Simulation summary

DD-PBE0 on HSE06 geometries predicts that a substitutional Ge atom next to a single vacancy in cubic C in #227 (charge -1, spin 1/2, about C2h symmetry, nucleus: C with 3 C at 1.50 to 1.53 Å and 1 Ge at 2.02 Å, with the most spin, mean of 4 alike) has an A_iso(¹³C) of 76.8 MHz, a dipolar ¹³C hyperfine coupling constant T (A∥ = a_iso + 2T) of 21.4 MHz and a Voronoi spin population of the atom of 0.185 electrons.

DD-PBE0 on HSE06 geometries gives Ag on Si's site in 3C-SiC in F-43m (3C polytype, charge 0, spin 3/2, about Td symmetry, nucleus: C with 3 Si at 1.85 Å and 1 Ag at 2.14 Å, 2.14 Å from the atom with the most spin, mean of 4 alike) an A_iso(¹³C) of 12.7 MHz, a dipolar ¹³C hyperfine coupling constant T (A∥ = a_iso + 2T) of 12.3 MHz and a Voronoi spin population of the atom of 0.425 electrons.